First-principles data

[DFT (r2SCAN)] MnCo2Ga8 in Cmmm, (100) face: surface energy σ = 1.03 J m⁻²